First-principles data

DFT-r2SCAN gives half-Heusler PtScSb(331) surface (#216) (remark: may be polar) a surface energy γ of 1.49 J/m^2.
DFT-r2SCAN predicts that NiFe2Si(100) surface (#225) has a surface energy γ of 1.79 J/m^2.
DFT-r2SCAN predicts that the (110) surface of Cu2ZnGeTe4 (I-42m) has a surface energy γ of 0.41 J/m^2.
DFT-r2SCAN gives Sc7Se3S5(01-12) surface (#160) a surface energy γ of 0.59 J/m^2.